First-principles data

Calculations on cubic MgCd₂Nd (space group #225) with HSE12 yield an enthalpy of mixing ΔH_mix from the Fm-3m end members Mg₃Nd and Cd₃Nd of -56.65 meV atom⁻¹.